Ga6S2SeTe3 in Cm | r2SCAN+D3(BJ) | energy of formation -0.6 eV per atom
C3FeLa3 in Cmcm, (010) surface, 10.6 Å film | HSE06 | net moment 0.3 μB per atom